Calculated properties

product complex of the gas-phase protolysis MoHCp(CO)3 + N2H4 → MoH(NH2NH)(CO)3 + CpH, multiplicity = 1 by r2SCAN-D4//ωB97X-D3(BJ) (remark: not checked against measurements) → enthalpy at 298 K relative to the separated reactants 80.6 kJ/mol
intermediate of the gas-phase protolysis Co(EtCp)2 + HI → Co(EtCp)I + EtCpH, doublet, whose only reacting bonds are the old Co-C and the new H-C; EtCpH: 1-ethylcyclopentadiene by PW6B95-D3(BJ)//ωB97X-D3(BJ) (remark: not checked against measurements) → enthalpy at 298 K relative to the separated reactants 39.9 kJ/mol
product complex of the gas-phase abstraction Ni(tmeda)Cl2 + O → Ni(CH3N(CH3)CH2CHN(CH3)CH3)Cl2 + OH, triplet; tmeda: tetramethylethylenediamine by ωB97M-V//ωB97X-D3(BJ) (remark: not checked against measurements) → enthalpy at 298 K relative to the separated reactants -289.8 kJ/mol
intermediate minimum on the potential energy surface for the gas-phase ligand exchange RhCl3 + GeH4 → RhHCl2 + GeH3Cl, 2S+1 = 1, sole reacting bonds present: Rh–Cl (reactant side), Rh–H (product side) by PW6B95-D3(BJ)//ωB97X-D3(BJ) (remark: not checked against measurements; a ground state's spin is unsure) → enthalpy at 298 K relative to the separated reactants -83.8 kJ/mol